{"compound": "Y2C3", "space_group": "I-43d", "method": "PET-OMat-S (machine-learned potential)", "volume [Å³ per atom]": 14.0}
{"compound": "tetragonal ZnPdMn2", "space_group": "P4/mmm", "system": "+1.2% (001) biaxial strain", "method": "PET-OMat-S (machine-learned potential)", "remark": "not the ground state", "volume [Å³ per atom]": 14.8}